A (001) film of CrAl12 (about 8 Å thick, with Zn for the outermost Al) was studied in HSEsol (remark: doubtful), where its spin polarisation near the Fermi level equals 6.28 %.